First-principles data

Cl atom migration along the coincidence-matched Ir(111)/TiN(111) heterointerface with N-terminated TiN (matched at 16:13 surface cells, rotated by 13.9°, TiN strained by 0.8% and 0.8%) was studied in r²SCAN (remark: this method missed its lab check; an idealized interface), where its migration barrier of the pair of substitutional Cl and a vacancy on Ir sites (along [-101]) equals 2.65 eV, its migration barrier of the pair of substitutional Cl and a vacancy on Ir sites (along [1-21]) equals 2.72 eV, its migration barrier of the Cl interstitial or interstitialcy (along [-101]) equals 1.62 eV and its migration barrier of the Cl interstitial or interstitialcy (along [1-21]) equals 1.62 eV.